Computed values

## the reaction CH2C(O)CHCCH* → CH2CCHCCH* + O* on Al/Ir-terminated IrAl(110) precovered with 11.7 Al per nm², 1.02 nm² cell
harmonic transition-state theory on r²SCAN+rVV10//rev-vdW-DF2 results
remark: the same calculation in rev-vdW-DF2 missed its lab check on clean surfaces' barriers; the surface itself rearranges; an adsorbed state may be short-lived
log10 kb (s⁻¹ per site, unit coverages) at 300 °C: -5.5

## the reaction acac* + H2O2* → Hacac* + OOH* on Pt(111), Hacac: acetylacetone (enol), acac: acetylacetonate
harmonic transition-state theory on rev-vdW-DF2 results
remark: this method missed its lab check on barriers
log10 kb (s⁻¹ per site, unit coverages) at 300 °C: 13.1

## reaction Al(EtCp)(CH3)2* → Al(CH3)2* + (EtCp)* on Al-terminated Ni2Al3(10-11)
harmonic transition-state theory on optB88-vdW//rev-vdW-DF2 results
remark: the same calculation in rev-vdW-DF2 missed its lab check on barriers
log10 kb (s⁻¹ per site, unit coverages) at 300 °C: 6.4
log10 of the reactive sticking probability at 300 °C: 0.0

## decomposition of AlH(CH3)2* to AlH(CH3)* + CH3* on the (110) face of RhAl terminated by both aluminum and rhodium and carrying 15.8 Al adatoms per square nanometer, 1.01 nm² cell
harmonic transition-state theory on optB88-vdW//rev-vdW-DF2 results
remark: the same calculation in rev-vdW-DF2 missed its lab check on clean surfaces' barriers; the surface itself rearranges; an adsorbed state may be short-lived
log10 kb (s⁻¹ per site, unit coverages) at 300 °C: 10.1

## Ru(CO)4(a) → Ru(CO)3(a) + CO(a), RuAl(110), Al/Ru termination
harmonic transition-state theory on optB88-vdW//rev-vdW-DF2 results
remark: the same calculation in rev-vdW-DF2 missed its lab check on barriers; the barrier may be far too high, as the path may not begin at the reactant's lowest pose; it probably has a faster way to split; the saddle is mainly another motion than the bond's breaking; further bonds break past the saddle
log10 kb (s⁻¹ per site, unit coverages) at 300 °C: 9.9
log10 of the reactive sticking probability at 300 °C: 0.0

## Cu(CH3CH(CH2)CH3)* ⟶ Cu* + CH3CH(CH2)CH3* over the mixed Al/Cu termination of θ-phase CuAl2(101)
harmonic transition-state theory on r²SCAN+rVV10//rev-vdW-DF2 results
remark: the same calculation in rev-vdW-DF2 missed its lab check on barriers; the surface itself rearranges; only an estimate, as no saddle converged
log10 kb (s⁻¹ per site, unit coverages) at 300 °C: 8.9

## C2H2* → 2 CH* step on the Al/Co-terminated CoAl(110) surface at a precoverage of 4.4 CO per nm², 0.91 nm² cell
harmonic transition-state theory on r²SCAN+rVV10//rev-vdW-DF2 results
remark: the same calculation in rev-vdW-DF2 missed its lab check on clean surfaces' barriers; the slab's lower magnetic state isn't used
log10 kb (s⁻¹ per site, unit coverages) at 300 °C: 2.3

## reaction SiCl4* → SiCl3* + Cl* on Si-terminated PtSi(011) (axes b < a < c) precovered with 5.1 Cl per nm², 1.58 nm² cell
harmonic transition-state theory on RPBE//rev-vdW-DF2 results
remark: the surface itself rearranges; the layer rearranges into a higher form than its reference, and a lower one may exist; the barrier may be too high, as the path starts above the reactants' lowest state
log10 kb (s⁻¹ per site, unit coverages) at 300 °C: 6.7

## formation of 2 SiH3* from Si2H6* on Mo(321) at a precoverage of 3.6 N(CH3)2 nm⁻², 1.11 nm² cell
harmonic transition-state theory on rev-vdW-DF2 results
remark: this method missed its lab check on clean surfaces' barriers; an adsorbed state may be short-lived; the layer rearranges into a higher form than its reference, and a lower one may exist; getting through the layer probably has a higher barrier; only an estimate, as no saddle converged
log10 kb (s⁻¹ per site, unit coverages) at 300 °C: -13.9

## surface reaction RhCl(PF3)2* + Al* ⟶ Rh(PF3)2* + AlCl* on the Rh(211) slab
harmonic transition-state theory on RPBE//rev-vdW-DF2 results
remark: the barrier may be far too high, as the path may not begin at the reactant's lowest pose; the path may not begin at the reactant's pose; further bonds break past the saddle
log10 kb (s⁻¹ per site, unit coverages) at 300 °C: -2.8

## Cl loss from adsorbed NiCl2 to give NiCl* and Cl* on the Ni/Si termination of NiSi(111) in the presence of preadsorbed Si (2.6 atoms nm⁻²), 1.16 nm² cell
harmonic transition-state theory on optB88-vdW//rev-vdW-DF2 results
remark: the same calculation in rev-vdW-DF2 missed its lab check on clean surfaces' barriers
log10 kb (s⁻¹ per site, unit coverages) at 300 °C: 5.4
log10 of the reactive sticking probability at 300 °C: 0.0

## reaction CO* → C* + O* on Ru/Si-terminated CsCl-type RuSi(110) precovered with 14.4 Si per nm², 0.97 nm² cell
harmonic transition-state theory on rev-vdW-DF2 results
remark: this method missed its lab check on clean surfaces' barriers; the surface itself rearranges
log10 kb (s⁻¹ per site, unit coverages) at 300 °C: -14.4
log10 of the reactive sticking probability at 300 °C: -8.9